1. Sr2CaTeO6 (Fm-3m): DFT-r2SCAN highest zero-field quadrupole resonance frequency of the O nuclei 1.56 MHz